Be-substituted m-phase Hf0.5Zr0.5O2 (P21/c) with a Be cation fraction of 3.12% and a compensating O-vacancy fraction of 1.56%, ε_xx = ε_yy = +2% referred to the polar phase's (111) plane, this phase's own lowest-energy orientation, one SQS realization, Zr16Hf15BeO63 / r2SCAN (remark: not checked against measurements) / energy difference from the polar Pca2_1 film, E − E_film(Pca2_1) -26.4 meV per formula unit
monoclinic (P21/c) ZrO2 with La on 6.25% of the cation sites and compensating vacancies on 1.56% of the O sites, clamped to the polar phase's (001) plane at 0% biaxial strain, in its own lowest orientation, one quasi-random Zr30La2O63 cell / r2SCAN (remark: not checked against measurements) / energy difference from the polar Pca2_1 film, E − E_film(Pca2_1) -18.3 meV per formula unit
Y-substituted m-phase HfO2 (P21/c) with an Y cation fraction of 6.25% and a compensating O-vacancy fraction of 1.56%, ε_xx = ε_yy = +2% referred to the polar phase's (111) plane, this phase's own lowest-energy orientation, one SQS realization, Hf30Y2O63 / PBEsol (remark: not checked against measurements) / energy difference from the polar Pca2_1 film, E − E_film(Pca2_1) -14.0 meV per formula unit
vacancy-compensated Sc-doped HfO2 in the antipolar Pbca structure, 6.25% Sc on cation sites, 1.56% V_O on O sites, ε_xx = ε_yy = -2% referred to the polar phase's (111) plane, this phase's own lowest-energy orientation, one SQS realization, Hf30Sc2O63 / HSE06 on r2SCAN+rVV10 geometries (remark: not checked against measurements) / energy difference from the polar Pca2_1 film, E − E_film(Pca2_1) -20.7 meV per formula unit
polar Pca2₁ phase of ZrO2 with 6.25 cat.% Nd and compensating vacancies on 1.56% of O sites, ε_xx = ε_yy = 0% referred to the polar phase's (001) plane, this phase's own lowest-energy orientation, one SQS realization, Zr30Nd2O63 / PBEsol (remark: not checked against measurements) / energy difference from the polar Pca2_1 film, E − E_film(Pca2_1) 0.0 meV per formula unit
Sn-doped tetragonal ZrO2 (P42/nmc) with 6.25% of the cation sites substituted, ε_xx = ε_yy = 0% referred to the polar phase's (001) plane, this phase's own lowest-energy orientation, one SQS realization, Zr30Sn2O64 / LDA (remark: the same calculation in r2SCAN+rVV10 missed its lab check) / energy difference from the polar Pca2_1 film, E − E_film(Pca2_1) 19.3 meV per formula unit
Hf0.5Zr0.5O2 with the tetragonal P42/nmc structure, ε_xx = ε_yy = -2% referred to the polar phase's (011) plane, this phase's own lowest-energy orientation, one SQS realization, Hf16Zr16O64 / r2SCAN (remark: the same calculation in r2SCAN+rVV10 missed its lab check; the tetragonal cell has distorted in this method) / energy difference from the polar Pca2_1 film, E − E_film(Pca2_1) 18.4 meV per formula unit
polar Pca2₁ phase of Hf0.5Zr0.5O2 with 3.12 cat.% Zn and compensating vacancies on 1.56% of O sites, ε_xx = ε_yy = -2% referred to the polar phase's (111) plane, this phase's own lowest-energy orientation, one SQS realization, Zr16Hf15ZnO63 / r2SCAN (remark: not checked against measurements) / energy difference from the polar Pca2_1 film, E − E_film(Pca2_1) 0.0 meV per formula unit
polar Pca2₁ phase of ZrO2 with 12.5 cat.% Sc and compensating vacancies on 3.12% of O sites, ε_xx = ε_yy = 0% referred to the polar phase's (111) plane, this phase's own lowest-energy orientation, one SQS realization, Zr28Sc4O62 / HSE06 on r2SCAN+rVV10 geometries (remark: not checked against measurements; the polar phase is strongly distorted; the best-oriented polar phase is strongly distorted) / energy difference from the polar Pca2_1 film, E − E_film(Pca2_1) 0.0 meV per formula unit
polar Pca2₁ phase of Hf0.5Zr0.5O2 with 6.25 cat.% Lu and compensating vacancies on 1.56% of O sites, ε_xx = ε_yy = +2% referred to the polar phase's (001) plane, this phase's own lowest-energy orientation, one SQS realization, Hf15Zr15Lu2O63 / PBEsol (remark: not checked against measurements) / energy difference from the polar Pca2_1 film, E − E_film(Pca2_1) -13.6 meV per formula unit
ZrO2 + 12.5 at.% Ce (cation basis), orthorhombic Pbca, antipolar, ε_xx = ε_yy = -2% referred to the polar phase's (001) plane, this phase's own lowest-energy orientation, one SQS realization, Zr28Ce4O64 / LDA (remark: not checked against measurements) / energy difference from the polar Pca2_1 film, E − E_film(Pca2_1) -32.7 meV per formula unit
vacancy-compensated Lu-doped ZrO2 in the antipolar Pbca structure, 6.25% Lu on cation sites, 1.56% V_O on O sites, ε_xx = ε_yy = -2% referred to the polar phase's (001) plane, this phase's own lowest-energy orientation, one SQS realization, Zr30Lu2O63 / PBEsol (remark: not checked against measurements) / energy difference from the polar Pca2_1 film, E − E_film(Pca2_1) -36.8 meV per formula unit
ZrO2 in the polar orthorhombic phase (space group Pca2_1, No. 29) with uncompensated V_O on 1.56% of O sites, lattice-matched to the (001) plane of the polar phase at +2% biaxial strain, in its own lowest-energy orientation, Zr32O63 supercell / r2SCAN+rVV10 (remark: not checked against measurements) / energy difference from the polar Pca2_1 film, E − E_film(Pca2_1) -8.8 meV per formula unit
charge-compensated Nd-doped HfO2, space group Pbcn (No. 60), 6.25% cation-site doping, 1.56% of O sites vacant, ε_xx = ε_yy = +2% referred to the polar phase's (111) plane, this phase's own lowest-energy orientation, one SQS realization, Hf30Nd2O63 / r2SCAN+rVV10 (remark: not checked against measurements) / energy difference from the polar Pca2_1 film, E − E_film(Pca2_1) 52.5 meV per formula unit
Lu-substituted m-phase HfO2 (P21/c) with a Lu cation fraction of 6.25% and a compensating O-vacancy fraction of 1.56%, ε_xx = ε_yy = 0% referred to the polar phase's (001) plane, this phase's own lowest-energy orientation, one SQS realization, Hf30Lu2O63 / PBEsol (remark: not checked against measurements) / energy difference from the polar Pca2_1 film, E − E_film(Pca2_1) -47.4 meV per formula unit
polar Pca2₁ phase of Hf0.5Zr0.5O2 with 6.25 cat.% Ba and compensating vacancies on 3.12% of O sites, ε_xx = ε_yy = +2% referred to the polar phase's (111) plane, this phase's own lowest-energy orientation, one SQS realization, Hf15Zr15Ba2O62 / PBEsol (remark: not checked against measurements; the polar phase is strongly distorted; the best-oriented polar phase is strongly distorted) / energy difference from the polar Pca2_1 film, E − E_film(Pca2_1) 0.0 meV per formula unit
antipolar orthorhombic (Pbca) ZrO2, clamped to the polar phase's (011) plane at +2% biaxial strain, in its own lowest orientation / r2SCAN+rVV10 (remark: not checked against measurements) / energy difference from the polar Pca2_1 film, E − E_film(Pca2_1) -1.5 meV per formula unit
HfO2 + 6.25 at.% Ce (cation basis), orthorhombic Pbca, antipolar, ε_xx = ε_yy = +3% referred to the polar phase's (001) plane, this phase's own lowest-energy orientation, one SQS realization, Hf30Ce2O64 / HSE06 on r2SCAN+rVV10 geometries (remark: not checked against measurements) / energy difference from the polar Pca2_1 film, E − E_film(Pca2_1) -8.3 meV per formula unit
polar Pca2₁ phase of ZrO2 with 12.5 cat.% Y and compensating vacancies on 3.12% of O sites, ε_xx = ε_yy = -2% referred to the polar phase's (001) plane, this phase's own lowest-energy orientation, one SQS realization, Zr28Y4O62 / PBEsol (remark: not checked against measurements; a more distorted form of the stress-free polar phase is lower) / energy difference from the polar Pca2_1 film, E − E_film(Pca2_1) -23.4 meV per formula unit
Zn-substituted m-phase ZrO2 (P21/c) with a Zn cation fraction of 3.12% and a compensating O-vacancy fraction of 1.56%, ε_xx = ε_yy = +2% referred to the polar phase's (001) plane, this phase's own lowest-energy orientation, one SQS realization, Zr31ZnO63 / r2SCAN+rVV10 (remark: not checked against measurements) / energy difference from the polar Pca2_1 film, E − E_film(Pca2_1) -64.5 meV per formula unit
polar Pca2₁ phase of HfO2 with 12.5 cat.% Sc and compensating vacancies on 3.12% of O sites, ε_xx = ε_yy = 0% referred to the polar phase's (111) plane, this phase's own lowest-energy orientation, one SQS realization, Hf28Sc4O62 / r2SCAN (remark: not checked against measurements) / energy difference from the polar Pca2_1 film, E − E_film(Pca2_1) 0.0 meV per formula unit
Ce-doped tetragonal Hf0.5Zr0.5O2 (P42/nmc) with 12.5% of the cation sites substituted, ε_xx = ε_yy = -2% referred to the polar phase's (001) plane, this phase's own lowest-energy orientation, one SQS realization, Hf14Zr14Ce4O64 / r2SCAN (remark: the same calculation in r2SCAN+rVV10 missed its lab check; the tetragonal cell has distorted in this method) / energy difference from the polar Pca2_1 film, E − E_film(Pca2_1) 11.2 meV per formula unit
tetragonal (P42/nmc) ZrO2 with Ca on 6.25% of the cation sites and compensating vacancies on 3.12% of the O sites, clamped to the polar phase's (001) plane at +2% biaxial strain, in its own lowest orientation, one quasi-random Zr30Ca2O62 cell / r2SCAN (remark: the same calculation in r2SCAN+rVV10 missed its lab check; the polar phase is strongly distorted; the tetragonal cell is distorted, and is tetragonal only on average) / energy difference from the polar Pca2_1 film, E − E_film(Pca2_1) 13.8 meV per formula unit
monoclinic HfO2, space group P21/c, with Y on 6.25% and Nb on 6.25% of cation sites, ε_xx = ε_yy = 0% referred to the polar phase's (001) plane, this phase's own lowest-energy orientation, one SQS realization, Hf28Y2Nb2O64 / HSE06 on r2SCAN+rVV10 geometries (remark: not checked against measurements) / energy difference from the polar Pca2_1 film, E − E_film(Pca2_1) -50.3 meV per formula unit